| formula | symmetry | functional | formation energy [eV per atom] | measured |
|---|---|---|---|---|
| LaMgZn2Si2 | P-3m1 | r2SCAN | -0.4 | - |
| Y3Pt4Al2 | C2/m | r2SCAN | -1.2 | - |
| RbSrMnCl5 | C2/c | r2SCAN+U+rVV10 | -2.2 | - |
| Mg2Ni3Ge2 | Pmma | r2SCAN | -0.3 | - |
| Rb3Ca2PuO6 | C2/m | r2SCAN+U | -2.6 | - |
| La5PdZn4 | P4/mmm | r2SCAN | -0.4 | - |
| Ba2CoPdN | P4/mmm | r2SCAN | -0.5 | - |
| SrCu2Ga | Pmmn | r2SCAN | -0.3 | - |
| Y3Rh2Sn4 | C2/m | r2SCAN | -0.8 | - |
| GaMo4Se8 | R3m | r2SCAN | -0.7 | - |
| C11H12N4O3S | P-1 | r2SCAN+rVV10 | -0.2 | - |
| YHf3 | P63/mmc | r2SCAN | 0.1 | - |
| Zr2Rh6B | Fm-3m | r2SCAN | -0.9 | - |
| FrRbNaSb | P-3m1 | r2SCAN+rVV10 | -0.5 | - |
| NiS2 | Pnnm | r2SCAN | -0.4 | NiS2 (Pa-3): formation enthalpy -131.4 kJ/mol (298 K) |
| CuAmS2 | P21/c | r2SCAN | -1.4 | - |
| C9H12O3 | P-1 | r2SCAN+rVV10 | -0.3 | - |
| Ca2Au4Zn3Al | P-4m2 | r2SCAN | -0.6 | - |
| ReO3Cl | P21/c | r2SCAN+rVV10 | -1.5 | - |
| SrLa2Mg9 | R-3m | r2SCAN | -0.1 | - |
| Fr2LuAgF6 | Fm-3m | r2SCAN | -3.2 | - |
| Pt3AuB | C2/m | r2SCAN | -0.2 | - |
| YMgSb | I4/mmm | r2SCAN+rVV10 | -0.9 | - |
| Ti5VRh4 | P4/mmm | r2SCAN | -0.7 | - |
| BaB2Se4 | Cccm | r2SCAN+rVV10 | -0.9 | - |
| LiSr2OsO6 | Fm-3m | r2SCAN | -2.2 | - |
| LaPtH5 | C2/c | r2SCAN | -0.6 | - |
| RbLuNiS3 | P21/m | r2SCAN+rVV10 | -1.5 | - |
| YNi2In5 | Immm | r2SCAN | -0.3 | - |
| Na3PaSn2Te6 | C2/m | r2SCAN+rVV10 | -0.9 | - |
| Hg4CdF12 | I4/mmm | r2SCAN | -1.5 | - |
| FeAl2F9 | P-3m1 | r2SCAN+U | -3.4 | - |